We ran HSE06-D3(BJ)//r2SCAN+rVV10 on the reaction O-SiH3* + N2H4 → O-SiH2(NHNH2)* + H2 (co-reactant's ligand exchange; following O-H* + SiH3(NiPr2) → O-SiH3* + HNiPr2; the grafted Si is bonded to one O of the surface) on α-cristobalite SiO2(101) with 4.9 single silanols per nm² (1.63 nm² cell) (remark: not checked against measurements) and found that its adsorption energy before reaction (negative if bound) is -0.95 eV, its reaction energy (from the separated reactants to the separated products) is -0.81 eV, its reaction energy (from the separated reactants to the separated products, at the best site found) is -0.98 eV, its reaction energy (from the separated reactants to the adsorbed products, before desorption) is -0.90 eV and its desorption energy of the gaseous product is 0.09 eV.